DFT results

Q: What does MACE-MPA-0 (machine-learned potential) give for Ba2LaSbO6 (C2/m)?
A: The lowest ω_opt(Γ) (< 0 if imaginary) is 17.93 cm^-1.

Q: What does SevenNet-l3i5 (machine-learned potential) give for tetragonal intermetallic Ti4AuIn3 (P4/mmm, no. 123)?
A: The lowest ω_opt(Γ) (< 0 if imaginary) is 43.49 cm^-1.

Q: What does GGA-PBEsol give for chalcopyrite CuBSe2 (-3% uniaxial strain along [110])?
A: The lowest ω_opt(Γ) (< 0 if imaginary) is 75.42 cm^-1, the mean high-frequency relative permittivity is 10.05 and the n_∞ (orientational average) is 3.170.

Q: What does r²SCAN give for tetragonal SrLa2S2F4 (I4/mmm, no. 139) (-0.5% biaxial strain in the (001) plane)?
A: The lowest ω_opt(Γ) (< 0 if imaginary) is 73.68 cm^-1.